According to GGA-PBE, BiF3 (Pnma) (-3% biaxial strain in the (001) plane) has an energy relative to the unstrained cell of 10.79 meV/atom and a mean in-plane stress, positive in tension of -3.648 GPa.